Calculated properties

We ran r2SCAN molecular dynamics on the recoil ejection of F from the surface of initially bare Ge(100), with buckled dimers (p(2×2)), then modified (added F: 15.6 per nm²) (kick along the outward normal to the F atom, which has 1 F-Ge bond to the surface and is outermost, 1.28 nm² cell at 0 K) (remark: not checked against measurements) and found that its est. post-escape outward K.E. of F (recoil energy 6.694 eV) is 0.56 eV and its est. post-escape outward K.E. of F (recoil energy 7.335 eV) is 1.44 eV.
We ran r2SCAN molecular dynamics on the recoil ejection of F from the surface of MgO(100) with each replaced O exchanged for 2 F, 0.7 per nm², starting from the bare surface (kick along the outward normal to the F atom, which has 2 F-Mg bonds to the surface and is outermost, 1.41 nm² cell at 0 K) (remark: not checked against measurements) and found that its est. post-escape outward K.E. of F (recoil energy 7.581 eV) is 0.44 eV and its est. post-escape outward K.E. of F (recoil energy 9.98 eV) is 2.78 eV.
We ran r2SCAN molecular dynamics on the recoil ejection of F from the surface of F/Mo(110) at a coverage of 4.8 atoms/nm² (kick along the outward normal to the F atom, which has 3 F-Mo bonds to the surface and is outermost, 0.84 nm² cell at 0 K) (remark: not checked against measurements; the fragment may still share charge with the slab where its flight was stopped) and found that its est. post-escape outward K.E. of F (recoil energy 5.613 eV) is 0.17 eV.
When the recoil ejection of F from the surface of amorphous HfO2 after 0.8 per nm² O-to-2 F replacements on the bare surface (kick along the outward normal to the F atom, which has 2 F-Hf bonds to the surface and lies 0.57 Å below the highest atom, 1.19 nm² cell at 0 K) is calculated with r2SCAN molecular dynamics (remark: not checked against measurements; the fragment may still share charge with the slab where its flight was stopped; a learned potential made the glass), the est. post-escape outward K.E. of F (recoil energy 9.467 eV) is 0.48 eV.